Simulation summary

crystal; case; functional; remark; result
three-N-backbonded Si dangling bond plus SH near the interface between Si3N4 and the polar faces of GaN; GaN(000-1)/a-Si3N4, N face, interface 2, distance 1.0 Å into a-Si3N4; HISS; "one site in one model; the site was built around H, so may be tight; a lower structure may be missing; the passivant also bonds to other atoms; the passivant doesn't stay bonded at the defect; the defect moves or rebonds away from this site; not checked against measurements"; "passivation reaction energy (negative if exothermic) exchanging atoms with orthorhombic S8 and H2 molecules (Fermi level at mid-gap of GaN) -1.58 eV; passivation reaction energy (negative if exothermic) from H2S, releasing 1/2 H2 (Fermi level at mid-gap of GaN) -1.08 eV"
SH added to a Si dangling bond backed by two N and one O, near the interface between Si2N2O and the (001) face of Si; within non-crystalline Si2N2O, 3.4 Å from interface no. 2; HISS; "one site in one model; the site was built around H, so may be tight; a lower structure may be missing; its depth differs with its charge; not checked against measurements"; "passivation reaction energy (negative if exothermic) exchanging atoms with orthorhombic S8 and H2 molecules (Fermi level at mid-gap of Si) 1.12 eV; passivation reaction energy (negative if exothermic) from H2S, releasing 1/2 H2 (Fermi level at mid-gap of Si) 1.62 eV"